r²SCAN run on monoclinic FePt5 (space group #12), substitutional Al impurity at the Pt site (site 2 of 3), 1 in 40 finished: unit-cell edge length a = 12.02 Å, b = 2.761 Å, cell parameter along the c axis = 5.539 Å, average bond length at the dopant site (12 nearest neighbors) = 2.750 Å, change in cell volume per atom = -0.146 %
r²SCAN run on Nb5Te4 (space group I4/m), Sc substituting for Nb (7-fold site), 1 in 15 finished: ΔE_sub = -2.07 eV